DFT results

Formula; System; Theory; Remark; EB(Zn 2p3/2) (adsorbate-free surface E_vac = 0, calibrated to one experimental line) [eV]
clean wz-ZnO(10-10) surface; "surface Zn atom (bonded to 3 O, and to Br of the adsorbate; level with the adsorbate-free surface's top heavy atom; Zn-O 1.89 to 1.99 Å, Zn-adsorbate Br 2.59 Å) beside reacted HBr (split into Br (on Zn) and H (on O)), adsorption density 0.75 nm⁻²"; r2SCAN ΔSCF on r2SCAN+rVV10 geometries; "its lab check passed, but had no case like this; its calibration, in a metal, may not carry over; other products may be lower"; 1026.43